Calculated properties

According to r2SCAN+rVV10, the etch step (*Si)2(*SiH)SiBr + Br2(g) → (*Si)(*SiH)SiBr2 + *SiBr (Br2 breaking the Si-Si back bond) on Si(100)-(2×1), with one H on each dimer atom (1.18 nm² cell) has a zero-point correction to the adsorption energy before reaction of 0.01 eV and a zero-point correction to the reaction energy (from the separated reactants to the product) of 0.02 eV.